First-principles data

According to MACE-MPA-0 (machine-learned potential), AlCo₄Ti₃ in #123 has a formation energy of -0.50 eV/atom.
According to MACE-MPA-0 (machine-learned potential), Al₃CoIr₂ in #123 has an elastic constant C44 of 129.4 GPa, a Poisson's ratio (Hill average) of 0.289, a longitudinal speed of sound in a polycrystal of 5.957 km/s, a transverse speed of sound in a polycrystal of 3.247 km/s and an elastic Debye temperature of 458.7 K.
At the PBE0 level, zinc hexafluorozirconate in #166 (in the CdZrF₆ lattice) shows a calculated band gap of 9.12 eV.
At the GGA-PBEsol level, LiMnRu₂ in #166 (pressurized to 3 GPa) shows a change in volume of -1.364 %.
At the mTASK level, calcium orthogermanate in #139 (pressurized to 16 GPa) shows a mean electron effective mass of 0.49 m_e.
According to r2SCAN0, Al₂AsB₃P₄ in #160 has a calculated smallest direct gap of 3.129 eV.
At the MACE-MPA-0 (machine-learned potential) level, Cu₃Ni₃Sc₂ in #155 shows a shear modulus (Hill average) of 27.12 GPa, a Young's modulus (Hill average) of 75.61 GPa, an elastic constant C11 of 158.5 GPa, an elastic constant C12 of 94.83 GPa, an elastic constant C13 of 93.23 GPa and an elastic constant C33 of 195.5 GPa.
According to rVV10, C16H4I4N4 in P-1 (at 1.5 GPa) has a volume of 13.8 Å³/atom.
According to r2SCAN+rVV10, calcium bromide in #166 (in the SrBr₂ lattice) has a mean electron effective mass of 0.39 m_e.
At the optB88-vdW level, body-centered cubic niobium shows a calculated band gap of 0.00 eV. Experiment gives it a band gap of 0 eV (a metal, no gap).
At the HSE06 hybrid DFT level, C8H32B6CrO2 in P21/c (at 4.5 GPa) (remark: not the ground state; doubtful: the run may have ended in a false, metastable or unconverged electronic or spin state) shows a mean electron effective mass of 5.01 m_e.
According to r2SCAN meta-GGA, NiPt₃Te₄ in #69 (+2% equibiaxial strain in (001)) has a longest distance from Ni to its first shell of neighbours of 2.521 Å and a strain normal to the (001) plane of -1.597 %.